At the r2SCAN+SOC level, mobile holes (h⁺) in CdI2-type Se₂Sn (remark: The undoped crystal's own electrons and holes change the coefficient by 10 μV/K or more up to 10¹⁸ per cm³ at 600 K and up to 10¹⁹ at 900 K, and the second set's often at heavier doping and lower temperature too. Those values, of which some even have their sign reversed, hang on the gap, and on giving electrons and holes the same relaxation time. r2SCAN usually makes a gap too narrow. HSE06 gives these bands a gap of 1.21 eV) shows a Seebeck coefficient at 600 K (doping 1e+18 per cm³) of 715 μV/K, a Seebeck coefficient at 600 K (doping 1e+19 per cm³) of 534 μV/K, a Seebeck coefficient at 600 K (doping 1e+20 per cm³) of 338 μV/K and a Seebeck coefficient at 600 K (doping 1e+21 per cm³) of 156 μV/K.

According to r2SCAN+SOC, mobile holes (h⁺) in NZP-type CdO₂₄P₆Zr₄ has a Seebeck coefficient at 600 K (doping 1e+18 per cm³) of 708 μV/K, a Seebeck coefficient at 600 K (doping 1e+19 per cm³) of 510 μV/K, a Seebeck coefficient at 600 K (doping 1e+20 per cm³) of 312 μV/K and a Seebeck coefficient at 600 K (doping 1e+21 per cm³) of 122 μV/K.

At the r2SCAN+SOC level, electrons in CuTe2Br in P21/c (remark: The undoped crystal's own electrons and holes change the coefficient by 10 μV/K or more up to 10¹⁸ per cm³ at 600 K and up to 10¹⁹ at 900 K, and the second set's often at heavier doping and lower temperature too. Those values hang on the gap, and on giving electrons and holes the same relaxation time. r2SCAN usually makes a gap too narrow. HSE06 gives these bands a gap of 1.25 eV) shows a Seebeck coefficient at 600 K (doping 1e+18 per cm³) of -552 μV/K, a Seebeck coefficient at 600 K (doping 1e+19 per cm³) of -408 μV/K, a Seebeck coefficient at 600 K (doping 1e+20 per cm³) of -229 μV/K and a Seebeck coefficient at 600 K (doping 1e+21 per cm³) of -84 μV/K.

At the HSE06+SOC level, mobile holes (h⁺) in rhombohedral Ba₃IrLaO₆ in R3̄c (remark: The holes are so heavy that they may hop rather than move in bands, which the calculation assumes) shows a Seebeck coefficient at 600 K (doping 1e+18 per cm³) of 776 μV/K, a Seebeck coefficient at 600 K (doping 1e+19 per cm³) of 578 μV/K, a Seebeck coefficient at 600 K (doping 1e+20 per cm³) of 378 μV/K and a Seebeck coefficient at 600 K (doping 1e+21 per cm³) of 174 μV/K.

According to r2SCAN+SOC, mobile holes (h⁺) in monoclinic N₆Zn in C2 has a Seebeck coefficient at 600 K (doping 1e+18 per cm³) of 724 μV/K, a Seebeck coefficient at 600 K (doping 1e+19 per cm³) of 526 μV/K, a Seebeck coefficient at 600 K (doping 1e+20 per cm³) of 332 μV/K and a Seebeck coefficient at 600 K (doping 1e+21 per cm³) of 162 μV/K.

According to r2SCAN+SOC, holes in Ga2TiO5 in C2/c has a Seebeck coefficient at 600 K (doping 1e+18 per cm³) of 798 μV/K, a Seebeck coefficient at 600 K (doping 1e+19 per cm³) of 600 μV/K, a Seebeck coefficient at 600 K (doping 1e+20 per cm³) of 403 μV/K and a Seebeck coefficient at 600 K (doping 1e+21 per cm³) of 210 μV/K.

At the r2SCAN+SOC level, electron carriers in parakeldyshite (Na₂O₇Si₂Zr) shows a Seebeck coefficient at 600 K (doping 1e+18 per cm³) of -611 μV/K, a Seebeck coefficient at 600 K (doping 1e+19 per cm³) of -414 μV/K, a Seebeck coefficient at 600 K (doping 1e+20 per cm³) of -229 μV/K and a Seebeck coefficient at 600 K (doping 1e+21 per cm³) of -94 μV/K.

At the HSE06+SOC level, mobile holes (h⁺) in tetragonal CaHI in P4/nmm shows a Seebeck coefficient at 600 K (doping 1e+18 per cm³) of 588 μV/K, a Seebeck coefficient at 600 K (doping 1e+19 per cm³) of 391 μV/K, a Seebeck coefficient at 600 K (doping 1e+20 per cm³) of 206 μV/K and a Seebeck coefficient at 600 K (doping 1e+21 per cm³) of 90 μV/K.

According to HSE06+SOC, holes in GeNb3S6 in P63/mcm has a Seebeck coefficient at 600 K (doping 1e+18 per cm³) of 21 μV/K, a Seebeck coefficient at 600 K (doping 1e+19 per cm³) of 21 μV/K, a Seebeck coefficient at 600 K (doping 1e+20 per cm³) of 21 μV/K and a Seebeck coefficient at 600 K (doping 1e+21 per cm³) of 17 μV/K.

At the r2SCAN+SOC level, mobile holes (h⁺) in orthorhombic As₄Sr₅ in Cmce (remark: The undoped crystal's own electrons and holes change the coefficient by 10 μV/K or more up to 10¹⁸ per cm³ at 600 K and up to 10¹⁹ at 900 K, and the second set's often at heavier doping and lower temperature too. Those values hang on the gap, and on giving electrons and holes the same relaxation time. r2SCAN usually makes a gap too narrow. HSE06 gives these bands a gap of 1.03 eV) shows a Seebeck coefficient at 600 K (doping 1e+18 per cm³) of 468 μV/K, a Seebeck coefficient at 600 K (doping 1e+19 per cm³) of 403 μV/K, a Seebeck coefficient at 600 K (doping 1e+20 per cm³) of 207 μV/K and a Seebeck coefficient at 600 K (doping 1e+21 per cm³) of 38 μV/K.

At the r2SCAN+SOC level, electron carriers in monoclinic BiGaIn₂S₆ in P2₁/m shows a Seebeck coefficient at 600 K (doping 1e+18 per cm³) of -604 μV/K, a Seebeck coefficient at 600 K (doping 1e+19 per cm³) of -407 μV/K, a Seebeck coefficient at 600 K (doping 1e+20 per cm³) of -216 μV/K and a Seebeck coefficient at 600 K (doping 1e+21 per cm³) of -80 μV/K.

According to HSE06+SOC, electron carriers in triclinic C₂H₆BiN₉OS in P1̄ has a Seebeck coefficient at 600 K (doping 1e+18 per cm³) of -719 μV/K, a Seebeck coefficient at 600 K (doping 1e+19 per cm³) of -520 μV/K, a Seebeck coefficient at 600 K (doping 1e+20 per cm³) of -321 μV/K and a Seebeck coefficient at 600 K (doping 1e+21 per cm³) of -111 μV/K.

At the HSE06+SOC level, electron carriers in trigonal Ba₂S₃Sr in P3̄m1 shows a Seebeck coefficient at 600 K (doping 1e+18 per cm³) of -590 μV/K, a Seebeck coefficient at 600 K (doping 1e+19 per cm³) of -392 μV/K, a Seebeck coefficient at 600 K (doping 1e+20 per cm³) of -202 μV/K and a Seebeck coefficient at 600 K (doping 1e+21 per cm³) of -61 μV/K.

At the HSE06+SOC level, electron carriers in orthorhombic CuKS₄Y₂ in Cmcm shows a Seebeck coefficient at 600 K (doping 1e+18 per cm³) of -566 μV/K, a Seebeck coefficient at 600 K (doping 1e+19 per cm³) of -369 μV/K, a Seebeck coefficient at 600 K (doping 1e+20 per cm³) of -184 μV/K and a Seebeck coefficient at 600 K (doping 1e+21 per cm³) of -46 μV/K.

At the r2SCAN+SOC level, electron carriers in monoclinic Hf₃O₈Sr₂ in C2/m shows a Seebeck coefficient at 600 K (doping 1e+18 per cm³) of -681 μV/K, a Seebeck coefficient at 600 K (doping 1e+19 per cm³) of -483 μV/K, a Seebeck coefficient at 600 K (doping 1e+20 per cm³) of -289 μV/K and a Seebeck coefficient at 600 K (doping 1e+21 per cm³) of -122 μV/K.

At the HSE06+SOC level, mobile holes (h⁺) in hexagonal CuS₇SiY₃ in P6₃ shows a Seebeck coefficient at 600 K (doping 1e+18 per cm³) of 673 μV/K, a Seebeck coefficient at 600 K (doping 1e+19 per cm³) of 475 μV/K, a Seebeck coefficient at 600 K (doping 1e+20 per cm³) of 280 μV/K and a Seebeck coefficient at 600 K (doping 1e+21 per cm³) of 106 μV/K.

According to r2SCAN+SOC, electrons in BaPd2As2 in P4/mmm (remark: The undoped crystal's own electrons and holes change the coefficient by 10 μV/K or more up to 10²¹ per cm³ at 300 K, up to 10²¹ at 600 K and up to 10²¹ at 900 K, and the second set's often at heavier doping and lower temperature too. Those values hang on the overlap, and on giving electrons and holes the same relaxation time. r2SCAN can close a real gap) has a Seebeck coefficient at 600 K (doping 1e+18 per cm³) of -12 μV/K, a Seebeck coefficient at 600 K (doping 1e+19 per cm³) of -12 μV/K, a Seebeck coefficient at 600 K (doping 1e+20 per cm³) of -12 μV/K and a Seebeck coefficient at 600 K (doping 1e+21 per cm³) of -7 μV/K.

At the r2SCAN+SOC level, electron carriers in trigonal Bi₂Ca₂Se₅ in P3̄m1 (remark: The undoped crystal's own electrons and holes change the coefficient by 10 μV/K or more up to 10¹⁸ per cm³ at 600 K and up to 10¹⁹ at 900 K, and the second set's often at heavier doping and lower temperature too. Those values hang on the gap, and on giving electrons and holes the same relaxation time. r2SCAN usually makes a gap too narrow. HSE06 gives these bands a gap of 0.72 eV) shows a Seebeck coefficient at 600 K (doping 1e+18 per cm³) of -438 μV/K, a Seebeck coefficient at 600 K (doping 1e+19 per cm³) of -265 μV/K and a Seebeck coefficient at 600 K (doping 1e+20 per cm³) of -123 μV/K.

At the r2SCAN+SOC level, mobile holes (h⁺) in monoclinic Ca₂LaO₆Sb in P2₁/c shows a Seebeck coefficient at 600 K (doping 1e+18 per cm³) of 763 μV/K, a Seebeck coefficient at 600 K (doping 1e+19 per cm³) of 565 μV/K, a Seebeck coefficient at 600 K (doping 1e+20 per cm³) of 368 μV/K and a Seebeck coefficient at 600 K (doping 1e+21 per cm³) of 185 μV/K.

According to HSE06+SOC, mobile holes (h⁺) in monoclinic ordered SiSe₀.₅S₁.₅ in Cm has a Seebeck coefficient at 600 K (doping 1e+18 per cm³) of 712 μV/K, a Seebeck coefficient at 600 K (doping 1e+19 per cm³) of 514 μV/K, a Seebeck coefficient at 600 K (doping 1e+20 per cm³) of 316 μV/K and a Seebeck coefficient at 600 K (doping 1e+21 per cm³) of 127 μV/K.

According to HSE06+SOC, electron carriers in kravtsovite (Ag₂PdS) has a Seebeck coefficient at 600 K (doping 1e+18 per cm³) of 2 μV/K, a Seebeck coefficient at 600 K (doping 1e+19 per cm³) of 2 μV/K, a Seebeck coefficient at 600 K (doping 1e+20 per cm³) of 1 μV/K and a Seebeck coefficient at 600 K (doping 1e+21 per cm³) of -20 μV/K.

According to r2SCAN+SOC, mobile holes (h⁺) in monoclinic CaO₆V₂ in C2/m (remark: The holes are so heavy that they may hop rather than move in bands, which the calculation assumes) has a Seebeck coefficient at 600 K (doping 1e+18 per cm³) of 855 μV/K, a Seebeck coefficient at 600 K (doping 1e+19 per cm³) of 657 μV/K, a Seebeck coefficient at 600 K (doping 1e+20 per cm³) of 459 μV/K and a Seebeck coefficient at 600 K (doping 1e+21 per cm³) of 262 μV/K.

According to r2SCAN+SOC, mobile holes (h⁺) in monoclinic La₂O₉Ti₃ in C2/m has a Seebeck coefficient at 600 K (doping 1e+18 per cm³) of 784 μV/K, a Seebeck coefficient at 600 K (doping 1e+19 per cm³) of 586 μV/K, a Seebeck coefficient at 600 K (doping 1e+20 per cm³) of 388 μV/K and a Seebeck coefficient at 600 K (doping 1e+21 per cm³) of 191 μV/K.

According to r2SCAN+SOC, electron carriers in monoclinic Li₂O₂ in C2/m has a Seebeck coefficient at 600 K (doping 1e+18 per cm³) of -660 μV/K, a Seebeck coefficient at 600 K (doping 1e+19 per cm³) of -462 μV/K, a Seebeck coefficient at 600 K (doping 1e+20 per cm³) of -267 μV/K and a Seebeck coefficient at 600 K (doping 1e+21 per cm³) of -98 μV/K.